## TaNbP2 [No. 7]
DFT-HSE06 results
remark: doubtful: it includes the strain energy of another functional's geometry
energy relative to the composition-weighted average of NbP and TaP in their I41md forms: -1.937 meV per atom